Computed values

formula & symmetry & case & functional & remark & result & experiment \\
\hline
Cd$_4$SnSe$_5$ & I4/mmm & - & PET-OMat-S (machine-learned potential) & - & atomic volume 24.5 Å3/atom & - \\
AgGaSe2 & Pna21 & - & HSE & - & heat of formation -0.58 eV atom⁻¹ & AgGaSe2 (I-42d): formation enthalpy -239.4 kJ/mol, or -0.6203 eV/atom (298 K, EMF) \\
Sc$_2$Hf$_2$Co$_3$ & R-3m & (10-11)-oriented surface, 11.2 Å thick film & OFR2 & - & calculated band gap 0.00 eV & - \\
YBiV$_2$O$_8$ & I-4m2 & - & GGA-PBEsol & - & bulk modulus 129 GPa & - \\
Ge$_4$SiC & I-4m2 & substitutional antimony on the germanium site (next to 2 C and 2 Ge), 1/20 substitution & PET-OMAD-S (machine-learned potential) & doubtful: the cell isn't fully relaxed & energy of substitution 0.76 eV & - \\
VWCr$_2$ & P4/mmm & substitutional niobium on the tungsten site, 1/8 substitution & HISS & - & D(E) averaged from about 0.4 eV below to about 0.4 eV above E$_F$ 0.504 states/eV per atom & - \\
Fe2Hf3Si4 & C2/m & neutral Fe vacancy, 36-atom cell, from the pure elements & HSE & doubtful: it includes the strain energy of another functional's geometry & defect formation energy 0.24 eV & - \\
BaPd$_2$Bi$_3$ & R-3m & neutral palladium vacancy (next to 6 Bi), 24-atom host supercell & GGA-PBEsol & - & D(E) averaged from about 0.4 eV below to about 0.4 eV above E$_F$ 0.393 states/eV per atom & - \\
Pd$_4$Si & P4/nbm & - & GGA-PBEsol & without LO-TO splitting & ω$_{max}$(Γ) 379 1/cm & - \\
Y$_4$HfZr$_2$O$_{12}$ & P-1 & - & SevenNet-l3i5+D3(BJ) (machine-learned potential) & - & bulk modulus 162 GPa & - \\
Ta$_3$VPt$_8$Ni$_4$ & I222 & - & MACE-MPA-0 (machine-learned potential) & - & bulk modulus 260 GPa & - \\
galena (PbS) & Fm-3m & substitutional arsenic on the lead site, 1/16 substitution & r²SCAN-L & doubtful: it includes the strain energy of another functional's geometry & energy of substitution 2.21 eV & - \\
In$_2$Ga$_2$SSe$_3$ & P1 & neutral selenium vacancy (site 4 of 6), 32-atom cell, chemical potentials of the pure elements & DFT-LDA & doubtful: it includes the strain energy of another functional's geometry & defect formation energy 2.43 eV & - \\
Fe$_2$Co$_3$Pd$_3$ & P-4m2 & substitutional gold on the cobalt site (next to 2 Co, 4 Fe and 6 Pd), 1/12 substitution & BEEF-vdW & - & D(E) averaged from about 0.4 eV below to about 0.4 eV above E$_F$ 0.800 states/eV per atom; spin polarization near the Fermi level -63.85 %; net spin magnetic moment per cell 45.48 Bohr magnetons; largest local spin magnetic moment μ$_{spin}$ 3.024 Bohr magnetons & - \\
Mg3HgSe2Te2 & Amm2 & - & r²SCAN & - & shear modulus (VRH average) 14.71 GPa; aggregate Young's modulus Y (VRH) 39.61 GPa; Voigt-Reuss-Hill Poisson ratio ν$_{VRH}$ 0.347; longitudinal acoustic velocity (polycrystalline average) 3.662 km s⁻¹; transverse elastic wave velocity in the polycrystal 1.774 km s⁻¹; Debye temperature (elastic) 190.0 K & - \\
Lu$_2$FeS$_4$ & Fd-3m & substitutional aluminum on the iron site, 1/4 substitution & GGA-PBEsol & - & a-axis lattice constant 10.62 Å; avg. dopant–NN distance (4 neighbors) 2.294 Å; relative variation of the volume per atom -0.084 % & - \\